Computed values

According to rev-vdW-DF2, HCO adsorbed on Ru(10-15) precovered with 8.9 O per nm² (1.35 nm² cell) (remark: the layer rearranges into a higher form than its reference, and a lower one may exist; the search may have missed a lower arrangement of the layer) has a shortest C-Ru distance (adsorbate C, surface Ru) of 1.98 Å, a shortest O-Ru distance (adsorbate O, surface Ru) of 2.14 Å, a r(C–H) within the adsorbate of 1.11 Å and a r(C–O) within the adsorbate of 1.25 Å.